DFT-HSE06 predicts that Nb on Hf's site near the interface of amorphous HfO2 on amorphous SiO2 (0.2 Å into the amorphous HfO2 from interface 2, at a site bonded to 7 O) (remark: one site in one model; a metastable level; includes a wider rearrangement of the stack; not converged with the cell's size; this method missed its lab check; includes rebonding) has a vertical level above valence band of amorphous HfO2 (charge -3 to -2) of 3.04 eV, a relaxation energy after the vertical transition (charge -3 to -2) of 1.05 eV and a mass-weighted displacement ΔQ between the charge states (-2/-3) of 23.0 amu^½ Å.